Calculated properties

The (100) surface of InGa2P2As (Imm2) (4.0 Å film) was studied in PBE, where its electron affinity equals 3.60 eV.
Within HSE06, the (11-20) surface of In3Ga2As3Sb2 (R3m) (8.6 Å film) is found to have an electron affinity of 3.71 eV.